When bis(cyclopentadienyl)ruthenium adsorbed on a full inhibitor layer of (dimethylamino)trimethylsilane (bound by SiMe3(NMe2) + H* → SiC3H9* + C2H7N; 2.8 per nm²), less one molecule per cell, on amorphous SiO2 with 4.1 OH per nm² (1.45 nm² cell) is calculated with transition-state theory on optB88-vdW//r²SCAN+rVV10 (remark: not checked against measurements; one patch of a glass that a learned potential made; the slab has a lower form; with estimated vibrations), the Arrhenius parameter Ea of molecular desorption at 250 °C is 0.79 eV, the log10 of the rate coefficient for molecular desorption in s⁻¹ at 150 °C is 6.9, the log10 of the rate coefficient for molecular desorption in s⁻¹ at 250 °C is 8.7 and the log10 of the rate coefficient for molecular desorption in s⁻¹ at 350 °C is 9.9.